Calculated properties

Calculations on C17H15NO4 (space group P1) (at 1.5 GPa) with HSE06+D3 yield a calculated band gap of 3.44 eV. With SG4, we obtain for PdZn8 (space group I4/mmm) a calculated band gap of 0.00 eV.